crystal	symmetry	method	PBE magnetic anisotropy constant K [MJ/m³]	PBE magnetic anisotropy energy (MAE) per magnetic atom [meV]	orbital moment at the site with the largest magnetic moment (PBE) [Bohr magnetons]
Co6Rh	R-3	PBE with spin-orbit coupling in second variation	0.05	0.003	0.080
As₃Li₃Mn₂Ni	P4/nmm	PBE with spin-orbit coupling in second variation	0.51	0.236	0.023
Mn₃Pt₄Rh	I4/mmm	PBE with spin-orbit coupling in second variation	1.58	0.386	0.029